Calculations on As on Ge's site next to Si on Ge's site in rutile GeO2 [P42/mnm] (charge -1, atom: Si with 6 O at 1.74 to 1.87 Å, part of the defect) with r2SCAN ΔSCF (remark: such values missed their lab check; the frozen core may make Si's shifts 10 to 20% too large) yield a core-level Si 2p binding-energy shift (relative to Si on Ge's site at charge 0) of -0.60 eV, an initial-state part of the Si 2p shift (relative to Si on Ge's site at charge 0) of -0.58 eV and a final-state (screening) part of the Si 2p shift (relative to Si on Ge's site at charge 0) of -0.02 eV.
With DD-PBE0 on HSE06 geometries, we obtain for the C-Sr pair (C_O–Sr_Zr) in monoclinic zirconia (charge +1, spin 1/2, on the O site with 3 Zr at a mean 2.09 Å, about C1 symmetry, nucleus: O with 4 Zr at 2.13 to 2.28 Å, 3.09 Å from the atom with the most spin) (remark: this charge is never the stable one) an isotropic ¹⁷O hyperfine coupling a of -5.72 MHz, an axial ¹⁷O hyperfine coupling b (A∥ = a + 2b) of -4.31 MHz, a quadrupole coupling eQVzz/h of ¹⁷O of 0.39 MHz and a net spin on the atom (in its Voronoi cell) of 0.032 electrons.
Calculations on transgranular (lattice) diffusion of In in fcc Rh with RPBE (remark: the same calculation in r2SCAN missed its lab check) yield an activation energy including any defect formation of 3.17 eV.
Calculations on the Mo-vacancy pair (Mo_In–V_In) in c-indium oxide (on In bonded to 6 O at 2.19 Å on average and In bonded to 6 O at 2.19 Å on average, magnetization 1 μB per cell at charge +3 and 0 μB per cell at charge +2) with HISS (remark: one charge is never the lowest (negative U); a lower electronic state was found; the host also self-traps holes; such values missed their lab check) yield a vertical emission energy if radiative (hole capture at charge +2) of 0.31 eV and a vertical photoionization energy (hole release from charge +3) of 3.51 eV.
With rev-vdW-DF2, we obtain for N2H4 on Mo(110) in the presence of preadsorbed EtCp (2.3 ligands/nm²) (in-plane cell area 1.75 nm²) (remark: this method missed its lab check on clean surfaces) an adsorption energy (negative if bound) of -0.98 eV.
Calculations on a substitutional Fe impurity in cubic carbon [Fd-3m] (most stable configuration of each charge state) with DD-r2SCAN yield a relaxation volume (charge -1, Fermi level at the valence band top) of 8.7 Å³, a relaxation volume (charge -1, Fermi level at the conduction band bottom) of 7.8 Å³, a slope of the formation energy with tensile biaxial strain in the (001) plane (charge -1, Fermi level at the valence band top) of -453 meV/%, a slope of the formation energy with tensile strain under uniaxial stress along [110] (charge -1, Fermi level at the valence band top, minimum over orientations) of -263 meV/% and a slope of the formation energy with tensile strain under uniaxial stress along [110] (charge -1, Fermi level at the valence band top, maximum over orientations) of -185 meV/%.
Calculations on the reaction Ti(N(CH3)2)2Cl2* → Ti(CH3NCH2)(N(CH3)2)Cl2* + H* on Si-terminated C49-TiSi2(021) (axes a < c < b) with optB88-vdW//rev-vdW-DF2 (remark: this method puts whole depositions too far uphill) yield a reaction energy (each species adsorbed separately) of -0.19 eV.
With rev-vdW-DF2, we obtain for gaseous AlC5H15N2, the monomer of Al2(NMe2)4(Me)2 (from the crystal with space group P21/c, 4 formula units per primitive cell, hypothetical packing copied from the Ga analogue, an ordered model of a disordered crystal) a lowest harmonic wavenumber of 36 cm-1.
Calculations on the band of the bend of CH bonded to two C and Ru (the 5th highest in wavenumber of 6 such; 2 modes per cell) at the reacting site after the step RuCp2 → Ru(C5H5)* + C5H5* on adsorbate-free W(110) (in-plane cell area of 1.1 nm²) with r2SCAN+rVV10 (remark: such values missed their lab check in r2SCAN+rVV10; the product may have lower forms) yield a harmonic wavenumber (intensity-weighted mean) of 884 cm-1 and a harmonic wavenumber with D in place of H of 708 cm-1.
With r2SCAN with half a core hole, we obtain for an O atom (neighbours Ga at 1.77 Å (which has 4 O), Ga at 1.82 Å (3 O); 2.96 Å from the defect) at an O vacancy (charge 0; the missing O was bonded to 3 Ga; nearest metals Ga at 1.5 Å, Ga at 1.5 Å, Ga at 3.4 Å, Ga at 3.7 Å and Ga at 3.7 Å) in amorphous indium-gallium oxide (1:5 In:Ga) (1 eV broadening, energies calibrated against the measured ZnO peak) (remark: such values missed their lab check; a learned potential made the glass; includes a lasting rearrangement of the glass) an onset of the O K-edge absorption (where the cross-section reaches 0.25 Mb) of 531.31 eV, a centroid of the O K-edge absorption (over 528 to 548 eV) of 539.18 eV, a peak energy of the O K-edge absorption (1st of 5 peaks) of 532.8 eV, a peak energy of the O K-edge absorption (2nd of 5 peaks) of 534.8 eV, a peak energy of the O K-edge absorption (3rd of 5 peaks) of 538.1 eV and a peak energy of the O K-edge absorption (4th of 5 peaks) of 541.1 eV.
With r2SCAN, we obtain for a Si vacancy near the HfO2/Si(001) interface (1.6 Å into the Si from interface 2, the lower (001) face of Si against HfO2, at a site bonded to 4 Si, Fermi level at the VBM of Si, against Si) (remark: one site in one model; includes a wider rearrangement of the stack; a charge may be bound only by the small cell; not checked against measurements) a formation energy (charge -1) of 2.99 eV.
With r2SCAN, we obtain for the recoil ejection of GeH from the surface of H:Si0.5Ge0.5(100)-2×1 with one terminal H on each of the two atoms of every dimer (1.22 nm² cell, 0 K, initial velocity along the outward normal given to the whole GeH unit, which is anchored by 3 Ge-Si bonds and whose Ge sits 1.49 Å below the top atom) (remark: Bader's method divides the host's own bonds unreliably) a Bader charge of the kicked Ge (before the kick) of 0.02 e and a mean Bader charge of the Si bonded to it (before the kick) of 0.44 e.
Calculations on the gas-phase abstraction Pt(CH3)3Cp + CH3 → Pt(CH2)(CH3)2Cp + CH4 with transition-state theory with Eckart tunneling on PBE0-D3(BJ)//ωB97X-D3(BJ) (remark: not checked against measurements) yield a log10 of the rate constant in cm³ molecule⁻¹ s⁻¹ (100 °C, high-pressure limit) of -17.0, a log10 of the rate constant in cm³ molecule⁻¹ s⁻¹ (200 °C, high-pressure limit) of -16.4, a log10 of the rate constant in cm³ molecule⁻¹ s⁻¹ (300 °C, high-pressure limit) of -15.9 and a log10 of the rate constant in cm³ molecule⁻¹ s⁻¹ (400 °C, high-pressure limit) of -15.5.
With r2SCAN+rVV10, we obtain for Mn replacing Mo in 2H-molybdenum diselenide [P6_3/mmc] (remark: this charge state isn't settled) a distance from the Mn atom to its nearest neighbour, Se (charge 0) of 2.44 Å, a displacement of the Mn atom from the lattice site (charge 0) of 0.06 Å, a distance from the Mn atom to its nearest neighbour, Se (charge -1) of 2.43 Å and a displacement of the Mn atom from the lattice site (charge -1) of 0.12 Å.
With rev-vdW-DF2, we obtain for the band of the bend of OH bonded to three La (mixed with the bend of OH bonded to Hf and two La; the 3rd highest in wavenumber of 3 such; 6 modes per cell) at the reacting site after the step O-H* + HfCl4 → O-HfCl3* + HCl on La2O3(0001) (hexagonal, hydroxylated, 10.0 OH/nm²) (in-plane cell area of 1.2 nm²) (remark: such values missed their lab check in r2SCAN+rVV10; one of several forms of this termination; the product may have lower forms; less sure, as it couples to atoms that were held) a harmonic wavenumber (intensity-weighted mean) of 497 cm-1.
Calculations on an O atom (bonded to 1 In and 2 Ga; 3.60 Å from the defect) at interstitial H (charge -1; as H on metal; nearest metals Ga at 1.7 Å, In at 1.9 Å, Ga at 3.0 Å, Ga at 3.3 Å and In at 3.3 Å) in amorphous indium-gallium oxide (1:2 In:Ga) with r2SCAN (remark: such values missed their lab check; a learned potential made the glass; usually not the lowest form at this charge) yield a quadrupole coupling C_Q of ¹⁷O of 4.48 MHz and a field-gradient asymmetry η of 0.60.
Calculations on Ge_In substitutional defect at a 30° Shockley partial with P core in cubic indium phosphide [F-43m] (Burgers vector 1/6⟨112⟩, line along ⟨110⟩, glide plane (111), core structure: glide set, with its core atoms paired along the line, one defect per 16.7 Å of line) with r2SCAN (remark: this method missed its lab check in Si; includes the potential of a charged line, which depends on the cell) yield a binding energy to the dislocation (positive if they attract, charge +1) of 0.17 eV.
Calculations on the aqueous cleavage of the Si-N bond of SiF3-NHSi(OH)3 (a cluster model of silicon nitride) by acid hydrolysis with H3O⁺ (3 further explicit waters, etchant at 1 mol/L, associative path) with ωB97M-V/SMD//B3LYP-D4 (remark: this method missed its lab check; ωB97M-V's Si-N barriers are far below those from measured etch rates) yield a gas-phase electronic part of the Gibbs energy barrier at 25 °C of 25.3 kJ/mol, a continuum solvation part of the Gibbs energy barrier at 25 °C of -46.5 kJ/mol, a zero-point part of the Gibbs energy barrier at 25 °C of 12.2 kJ/mol, a thermal enthalpy part of the Gibbs energy barrier at 25 °C of -10.5 kJ/mol and an entropic (-TΔS) part of the Gibbs energy barrier at 25 °C of 77.3 kJ/mol.
Calculations on AlHI adsorbed on Al-terminated NiAl(100) with optB88-vdW//rev-vdW-DF2 (remark: the same calculation in rev-vdW-DF2 missed its lab check; some starts fell apart, so it may be short-lived) yield a formation energy (against Al(s) and HI(g)) of -2.63 eV.
With r2SCAN on r2SCAN+rVV10 geometries, we obtain for a C atom (bonded to 3 H and N; one of 4 alike) of intact adsorbed Mo(NtBu)2(NMe2)2 on OH-terminated m-HfO2(-111) (terminal OH: 2.3 nm⁻², bridging OH: 2.3 nm⁻²) (coverage = 0.57/nm2) a Bader charge of C (ground state) of 0.33 e, a Bader charge of C (with the core hole, counting its charge) of -0.78 e, an adsorbate's gain of Bader electrons with the core hole (which overstates the charge transfer) of 0.14 and a range of the initial-state C 1s shifts over the like atoms (highest less lowest) of 0.08 eV.
With DD-r2SCAN, we obtain for Hf on Al's site next to Si on Al's site in α-Al2O3 [R-3c] (in its lowest form at each charge) (remark: not checked against measurements) a lowest principal value of the elastic dipole (positive if it expands the crystal) (charge -2, Fermi level at the valence band top) of 16.6 eV, a middle principal value of the elastic dipole (positive if it expands the crystal) (charge -2, Fermi level at the valence band top) of 60.0 eV and a highest principal value of the elastic dipole (positive if it expands the crystal) (charge -2, Fermi level at the valence band top) of 60.0 eV.
Calculations on wurtzite AlN with Zn on 16.7% of the cation sites and Zr on 16.7% of the cation sites ((0001) film at -3% biaxial strain, one quasi-random Al32Zn8Zr8N48 cell, lowest unconstrained path found for polarization reversal in 48 formula units) with HSE06 on r2SCAN+rVV10 geometries (remark: not checked against measurements) yield a switching barrier of 58.2 meV per formula unit.
With G0W0@ωB97X-D3(BJ)//ωB97X-D3(BJ), we obtain for gaseous H2O2 (name: hydrogen peroxide) (remark: not checked against measurements) a binding energy of occupied level 6 (counted from the highest, with levels of like energy grouped) of 29.3 eV and a binding energy of occupied level 7 (counted from the highest, with levels of like energy grouped) of 35.4 eV.
With HSE06 on r2SCAN+rVV10 geometries, we obtain for polar orthorhombic (Pca21) ZrO2 with Y on 6.25% of the cation sites and Nb on 6.25% of the cation sites (uniform switching through the tetragonal structure, (001) film, ε_biax = +2%, one quasirandom Zr28Y2Nb2O64 cell) (remark: not checked against measurements; the path passes a structure below both polar states; the band's highest image may be no saddle; the tetragonal structure is no minimum here, so the path may pass by others) a switching barrier of 18.3 meV per formula unit.